Computed values

[r2SCAN+rVV10] NbSSe (P3m1, No. 156) (remark: doubtful): density of states N(E) averaged over approximately EF ± 0.4 eV = 0.681 states/eV per atom